{"formula": "monoclinic hafnia", "case": "interstitial Co, net magnetization 1 μB (q = 0), 0 μB (q = -1)", "xc": "HSE06 hybrid DFT", "configuration-coordinate difference ΔQ between the q = 0 and q = -1 equilibrium geometries [amu^½ Å]": 2.75, "largest atomic displacement between the 0 and -1 charge states [Å]": 0.18}